one adsorbed Rh atom at an A-type step (square microfacet) of Rh(111) with an alternating Rh–Ti step edge
functional: RPBE
remark: the same calculation in r2SCAN+rVV10 missed its lab check on metal adatoms; the added element's arrangement is assumed
adatom binding energy at the foot of the step, relative to the free atom (negative if bound): -4.957 eV

cyclo[CH(SiH)CHCHCHCH] on Ru/Si-terminated CsCl-type RuSi(110)
functional: optB88-vdW//rev-vdW-DF2
remark: the same calculation in rev-vdW-DF2 missed its lab check
ΔEf (vs. SiH₄(g), CH₄(g), H₂(g)): 4.35 eV

substrate-free ZrO₂ film with a thickness of 8 cation layers, cut parallel to the (101) plane of the polar Pca21 crystal, polar axis c, with 2 H2O taken up on each face and 1 × (H⁺ taken off on the positive face and H⁺ added on the negative face) per 37 Å² cell
functional: r²SCAN+rVV10
remark: not checked against measurements
average metal–oxygen bond distance for O bonded to 3 cations at the negatively poled surface: 2.13 angstrom
mean Bader charge qB of oxygen with 3 cation neighbours at the negatively polarised face: -1.32 e
average cation–OH bond length for 1-fold coordinated OH on the negative polar surface: 2.10 angstrom
average QTAIM charge of OH with 1 cation neighbor at the surface with negative polarization charge: -0.70 e
mean metal–OH distance for OH bonded to 2 metal atoms at the negative polar face: 2.21 angstrom
mean net charge from Bader analysis of OH with 2 cation neighbours on the polarisation's negative face: -0.71 e

substrate-free HfO₂ film with a thickness of 4 cation layers, cut parallel to the (100) plane of the polar Pca21 crystal, polar axis c, with 2 H2O taken up on each face per 25 Å² cell
functional: HSE06 on r²SCAN+rVV10 geometries
remark: not checked against measurements; sensitive to the arrangement of H; the k-mesh can miss a band edge
E_vac − E_VBM averaged over both surfaces: 6.77 eV
electron affinity χ (two-surface average): 0.69 eV
theoretical electronic band gap (counting any surface states): 6.08 eV

Si, S_Si–Al_Si center, charge 0, spin 1/2, about Cs symmetry, nucleus: Si with 1 S at 2.30 Å and 3 Si at 2.34 to 2.38 Å, 4.16 Å from the atom with the most spin, mean of 2 alike
functional: HSE
remark: the isotropic part lacks core polarization
²⁹Si HFC Axx (principal value of smallest magnitude): 0.00 MHz
²⁹Si A-tensor principal component of second-largest magnitude: -0.07 MHz
²⁹Si principal hyperfine coupling constant of largest magnitude: -11.6 MHz

Mg/O co-substituted wurtzite GaN (8.33% of cation sites Mg, 8.33% of anion sites O), stress-free, one quasi-random Ga44Mg4N44O4 cell
functional: r²SCAN+rVV10
average Born effective charge of O perpendicular to the c axis: -2.45 e
Z*33(O), mean, with axis 3 along c: -2.62 e

gas-phase electron-impact dissociative ionization e + SiH(OH)₂ → SiH(OH)⁺ + OH + 2e
functional: r²SCAN-D4//ωB97X-D3(BJ)
remark: not checked against measurements
thermochemical threshold Eth(0 K): 12.63 eV

splitting of chemisorbed CNH into adsorbed CN and a hydrogen adatom on Si-terminated MoSi₂(112) with the tetragonal structure
functional: harmonic transition-state theory on optB88-vdW//rev-vdW-DF2
remark: the same calculation in rev-vdW-DF2 missed its lab check on barriers
200 °C forward rate constant, log10(k/s⁻¹): 4.0
300 °C forward rate constant, log10(k/s⁻¹): 5.9
400 °C forward rate constant, log10(k/s⁻¹): 7.2
log₁₀(k_−1/s⁻¹), reverse step, per site with θ = 1 for each reacting adsorbate, T = 300 °C: 0.4